With ωB97M-V/SMD//B3LYP-D4, we obtain for the first transition state in the aqueous cleavage of the Ti-O bond of Ti(OH)2F-OTi(OH)3 (a cluster model of TiO2) by H3PO4 (3 further explicit waters, etchant at 1 mol/L, a path on which the metal first binds the new group; at this point: Ti-O forms) a Wiberg bond index of the Ti–O bond to the leaving group of 0.99, an intrinsic atomic orbital (IAO) charge on the Ti center of 1.57 e, an IAO charge on the leaving O of -0.73 e and a Wiberg bond order of the Ti–O bond being formed of 0.08. With ωB97M-V/SMD//B3LYP-D4, we obtain for the first TS of Ti-O cleavage (TiO2 cluster model Ti(OH)2F-OTi(OH)3, etchant HF with H3O⁺, aqueous) (3 further explicit waters, etchant at 1 mol/L, its parts already together, a path on which the metal first binds the new group; at this point: Ti-F forms and 2 H transfers) (remark: the vibrations don't confirm a saddle) a Wiberg bond index of the Ti–O bond to the leaving group of 0.93, an intrinsic atomic orbital (IAO) charge on the Ti center of 1.59 e and an IAO charge on the leaving O of -0.72 e. With ωB97M-V/SMD//B3LYP-D4, we obtain for TS3 (Ti(OH)2F-OTi(OH)3 + HCl, Ti–O cleavage path, TiO2 cluster model, aq.) (3 further explicit waters, etchant at 1 mol/L, its parts already together, a path on which the metal first binds the new group; at this point: Ti-O breaks) a Wiberg bond index of the Ti–O bond to the leaving group of 0.03, an intrinsic atomic orbital (IAO) charge on the Ti center of 1.35 e and an IAO charge on the leaving O of -0.78 e. Calculations on the first intermediate in the aqueous cleavage of the Ti-O bond of Ti(OH)3-OSi(OH)3 (a cluster model of a silicate of Ti) by HF (3 further explicit waters, etchant at 1 mol/L, a path on which the metal first binds the new group; at this point: with the bond whole and a new group other than water on the metal) with ωB97M-V/SMD//B3LYP-D4 yield a Wiberg bond index of the Ti–O bond to the leaving group of 0.93, an intrinsic atomic orbital (IAO) charge on the Ti center of 1.58 e, an IAO charge on the leaving O of -0.88 e and a Wiberg bond index of the newly formed Ti–F bond of 0.75. Calculations on the first transition state in the aqueous cleavage of the Ti-O bond of Ti(OH)2F-OTi(OH)3 (a cluster model of TiO2) by H2O2 (keeping its O-O bond) (3 further explicit waters, etchant at 1 mol/L, a path on which the metal first binds the new group; at this point: Ti-O forms) with ωB97M-V/SMD//B3LYP-D4 yield a Wiberg bond index of the Ti–O bond to the leaving group of 1.05, an intrinsic atomic orbital (IAO) charge on the Ti center of 1.57 e, an IAO charge on the leaving O of -0.74 e and a Wiberg bond order of the Ti–O bond being formed of 0.04. Calculations on TS3 (TiF3-OTi(OH)3 + H3PO4, Ti–O cleavage path, TiO2 cluster model, aq.) (3 further explicit waters, etchant at 1 mol/L, a path on which the metal first binds the new group; at this point: Ti-O breaks) with ωB97M-V/SMD//B3LYP-D4 yield a Wiberg bond index of the Ti–O bond to the leaving group of 0.04, an intrinsic atomic orbital (IAO) charge on the Ti center of 1.66 e and an IAO charge on the leaving O of -0.75 e. With ωB97M-V/SMD//B3LYP-D4, we obtain for the transition state in the aqueous cleavage of the Ti-O bond of Ti(OH)3-OTi(OH)3 (a cluster model of TiO2) by OH⁻ (3 further explicit waters, etchant at 1 mol/L, hydrolysis; at this point: Ti-O breaks) a Wiberg bond index of the Ti–O bond to the leaving group of 0.08, an intrinsic atomic orbital (IAO) charge on the Ti center of 1.51 e and an IAO charge on the leaving O of -0.84 e. With ωB97M-V/SMD//B3LYP-D4, we obtain for the first transition state in the aqueous cleavage of the Ti-O bond of Ti(OH)3-OSi(OH)3 (a cluster model of a silicate of Ti) by HF2⁻ (3 further explicit waters, etchant at 1 mol/L, a path on which the metal first binds the new group; at this point: Ti-F forms) a Wiberg bond index of the Ti–O bond to the leaving group of 0.86, an intrinsic atomic orbital (IAO) charge on the Ti center of 1.51 e, an IAO charge on the leaving O of -0.92 e and a Wiberg bond order of the Ti–F bond being formed of 0.07. With ωB97M-V/SMD//B3LYP-D4, we obtain for the third intermediate in the aqueous cleavage of the Ti-O bond of Ti(OH)3-OTi(OH)3 (a cluster model of TiO2) by HF2⁻ (3 further explicit waters, etchant at 1 mol/L, a path on which the metal first binds the new group; at this point: with the bond whole and a new group other than water on the metal) a Wiberg bond index of the Ti–O bond to the leaving group of 0.45, an intrinsic atomic orbital (IAO) charge on the Ti center of 1.49 e and an IAO charge on the leaving O of -0.82 e. Calculations on the first transition state (TS1) along the pathway by which H3PO4 breaks the Ti–O bond of TiF3-OTi(OH)3 (a cluster representing TiO2) in water (3 further explicit waters, etchant at 1 mol/L, a path on which the metal first binds the new group; at this point: Ti-O forms and H transfer) with ωB97M-V/SMD//B3LYP-D4 yield a Wiberg bond index of the Ti–O bond to the leaving group of 0.92, an intrinsic atomic orbital (IAO) charge on the Ti center of 1.65 e, an IAO charge on the leaving O of -0.72 e and a Wiberg bond order of the Ti–O bond being formed of 0.03. Calculations on the fourth intermediate in the aqueous cleavage of the Ti-O bond of Ti(OH)2F-OTi(OH)3 (a cluster model of TiO2) by H2O2 (keeping its O-O bond) (3 further explicit waters, etchant at 1 mol/L, a path on which the metal first binds the new group; at this point: with the bond whole and a new group other than water on the metal) with ωB97M-V/SMD//B3LYP-D4 yield a Wiberg bond index of the Ti–O bond to the leaving group of 0.51, an intrinsic atomic orbital (IAO) charge on the Ti center of 1.48 e and an IAO charge on the leaving O of -0.82 e. With ωB97M-V/SMD//B3LYP-D4, we obtain for the second transition state in the aqueous cleavage of the Ti-O bond of Ti(OH)3-OSi(OH)3 (a cluster model of a silicate of Ti) by HF2⁻ (3 further explicit waters, etchant at 1 mol/L, a path on which the metal first binds the new group; at this point: Ti-F forms) a Wiberg bond index of the Ti–O bond to the leaving group of 0.81, an intrinsic atomic orbital (IAO) charge on the Ti center of 1.53 e, an IAO charge on the leaving O of -0.93 e and a Wiberg bond order of the Ti–F bond being formed of 0.09. With ωB97M-V/SMD//B3LYP-D4, we obtain for transition state 3 of the TiF3-OTi(OH)3 + HF2⁻ reaction in water (Ti–O scission pathway, cluster model of TiO2) (3 further explicit waters, etchant at 1 mol/L, a path on which the metal first binds the new group; at this point: H transfer) a Wiberg bond index of the Ti–O bond to the leaving group of 0.41, an intrinsic atomic orbital (IAO) charge on the Ti center of 1.64 e and an IAO charge on the leaving O of -0.79 e. With ωB97M-V/SMD//B3LYP-D4, we obtain for the third transition state in the aqueous cleavage of the Ti-O bond of Ti(OH)3-OTi(OH)3 (a cluster model of TiO2) by H3PO4 (3 further explicit waters, etchant at 1 mol/L, a path on which the metal first binds the new group; at this point: H transfer) a Wiberg bond index of the Ti–O bond to the leaving group of 0.57, an intrinsic atomic orbital (IAO) charge on the Ti center of 1.48 e and an IAO charge on the leaving O of -0.76 e. With ωB97M-V/SMD//B3LYP-D4, we obtain for the third transition state in the aqueous cleavage of the Ti-O bond of Ti(OH)3-OSi(OH)3 (a cluster model of a silicate of Ti) by F⁻ (3 further explicit waters, etchant at 1 mol/L, a path on which the metal first binds the new group; at this point: Ti-O breaks) a Wiberg bond index of the Ti–O bond to the leaving group of 0.08, an intrinsic atomic orbital (IAO) charge on the Ti center of 1.48 e and an IAO charge on the leaving O of -0.92 e. With ωB97M-V/SMD//B3LYP-D4, we obtain for the intermediate for Ti-O bond breaking in TiO2 wet etching by aqueous F⁻ (cluster model Ti(OH)3-OTi(OH)3) (3 further explicit waters, etchant at 1 mol/L, a path on which the metal first binds the new group; at this point: with the bond whole and a new group other than water on the metal) a Wiberg bond index of the Ti–O bond to the leaving group of 1.11, an intrinsic atomic orbital (IAO) charge on the Ti center of 1.53 e, an IAO charge on the leaving O of -0.78 e and a Wiberg bond index of the newly formed Ti–F bond of 0.70. Calculations on the first intermediate in the aqueous cleavage of the Ti-O bond of Ti(OH)3-OTi(OH)3 (a cluster model of TiO2) by H2O2 (keeping its O-O bond) (3 further explicit waters, etchant at 1 mol/L, a path on which the metal first binds the new group; at this point: with the bond whole and a new group other than water on the metal) with ωB97M-V/SMD//B3LYP-D4 yield a Wiberg bond index of the Ti–O bond to the leaving group of 0.88, an intrinsic atomic orbital (IAO) charge on the Ti center of 1.50 e and an IAO charge on the leaving O of -0.74 e. With ωB97M-V/SMD//B3LYP-D4, we obtain for the transition state in the aqueous cleavage of the Ti-O bond of Ti(OH)2F-OTi(OH)3 (a cluster model of TiO2) by water (3 further explicit waters, in pure water, hydrolysis; at this point: Ti-O breaks) a Wiberg bond index of the Ti–O bond to the leaving group of 0.08, an intrinsic atomic orbital (IAO) charge on the Ti center of 1.57 e and an IAO charge on the leaving O of -0.80 e. Calculations on the first transition state in the aqueous cleavage of the Ti-O bond of TiF3-OTi(OH)3 (a cluster model of TiO2) by HCl (3 further explicit waters, etchant at 1 mol/L, its parts already together, a path on which the metal first binds the new group; at this point: Ti-Cl forms) with ωB97M-V/SMD//B3LYP-D4 yield a Wiberg bond index of the Ti–O bond to the leaving group of 1.18, an intrinsic atomic orbital (IAO) charge on the Ti center of 1.65 e, an IAO charge on the leaving O of -0.71 e and a Wiberg bond order of the Ti–Cl bond being formed of 0.08. Calculations on the first intermediate for Ti-O bond breaking with aqueous H2PO4⁻ as the etching species (TiO2 represented by the Ti(OH)3-OTi(OH)3 cluster) (3 further explicit waters, etchant at 1 mol/L, a path on which the metal first binds the new group; at this point: with the bond whole and a new group other than water on the metal) with ωB97M-V/SMD//B3LYP-D4 yield a Wiberg bond index of the Ti–O bond to the leaving group of 1.01, an intrinsic atomic orbital (IAO) charge on the Ti center of 1.50 e and an IAO charge on the leaving O of -0.76 e. Calculations on the first intermediate in the aqueous cleavage of the Ti-O bond of TiF3-OTi(OH)3 (a cluster model of TiO2) by F⁻ (3 further explicit waters, etchant at 1 mol/L, a path on which the metal first binds the new group; at this point: with the bond whole and a new group other than water on the metal) with ωB97M-V/SMD//B3LYP-D4 yield a Wiberg bond index of the Ti–O bond to the leaving group of 0.76, an intrinsic atomic orbital (IAO) charge on the Ti center of 1.61 e and an IAO charge on the leaving O of -0.75 e.